First-principles data

hybrid DFT (HSE06) run on theta-aluminium oxide, Mg-for-Al substitution complexed with a vacancy on the O sublattice, charge 0, spin 1/2, on the O site with 3 Al at a mean 1.83 Å and the Al site with 6 O at a mean 1.93 Å, about C1 symmetry, nucleus: O with 3 Al at 1.80 to 1.95 Å and 1 Mg at 2.10 Å, 4.24 Å from the atom with the most spin (remark: this charge is never the stable one) finished: ¹⁷O hyperfine coupling (Axx + Ayy + Azz)/3 = -15.2 MHz, ¹⁷O anisotropic hfi parameter (A∥ − a)/2 = -2.41 MHz, nuclear quadrupole coupling constant of ¹⁷O = -2.17 MHz, asymmetry parameter η = 0.72, Voronoi atomic spin population ρ = 0.017 electrons, PAW-sphere s spin population of the atom = 0.002 electrons
hybrid DFT (HSE06) run on monoclinic hafnium dioxide (space group No. 14), In-for-Hf substitution complexed with a Ti-for-Hf substitution, charge 0, spin 1/2, about C1 symmetry, nucleus: O with 1 Ti at 2.05 Å, 1 Hf at 2.21 Å and 1 In at 2.34 Å, with the most spin (remark: a lower, rearranged state exists) finished: ¹⁷O hyperfine coupling (Axx + Ayy + Azz)/3 = -47.2 MHz, ¹⁷O anisotropic hfi parameter (A∥ − a)/2 = -126 MHz, nuclear quadrupole coupling constant of ¹⁷O = -14.3 MHz, asymmetry parameter η = 0.34, Voronoi atomic spin population ρ = 0.858 electrons, PAW-sphere s spin population of the atom = 0.012 electrons